Simulation summary

(2Cl + 2H)/Si(001) in geometry 96384d by PBEsol => energy relative to the initial configuration 0.02 eV